{"compound": "Zr₄TiHfN₆", "space_group": "P3m1", "method": "r²SCAN-L", "density of states within about 0.4 eV of the Fermi energy [states/eV per atom]": 0.341}
{"compound": "Sc₄TiVNi₆", "space_group": "C2/m", "system": "at p = 15 GPa", "method": "HISS", "density of states within about 0.4 eV of the Fermi energy [states/eV per atom]": 0.371}
{"compound": "Ge3Bi2SeTe5", "space_group": "R3m", "method": "HSE03", "density of states within about 0.4 eV of the Fermi energy [states/eV per atom]": 0.212}
{"compound": "Nb6C3N2", "space_group": "C2/m", "method": "WC", "density of states within about 0.4 eV of the Fermi energy [states/eV per atom]": 0.399}
{"compound": "La₂NiRhGe₆", "space_group": "Amm2", "method": "GAM", "density of states within about 0.4 eV of the Fermi energy [states/eV per atom]": 0.393}
{"compound": "ZrNb2ReS8", "space_group": "P3m1", "system": "+1.6% biaxial strain in the (0001) plane", "method": "r²SCAN+SOC", "remark": "doubtful: the cells may be in different spin or electronic states, so their differences needn't come from the stated change", "density of states within about 0.4 eV of the Fermi energy [states/eV per atom]": 0.449, "max. atomic spin moment ms [μB]": 0.541}
{"compound": "Ti3ZnAl2", "space_group": "P4/mmm", "method": "HSE06", "density of states within about 0.4 eV of the Fermi energy [states/eV per atom]": 0.634}
{"compound": "Ni₇PdSi₄", "space_group": "I4̄2m", "method": "HSE12", "density of states within about 0.4 eV of the Fermi energy [states/eV per atom]": 0.262}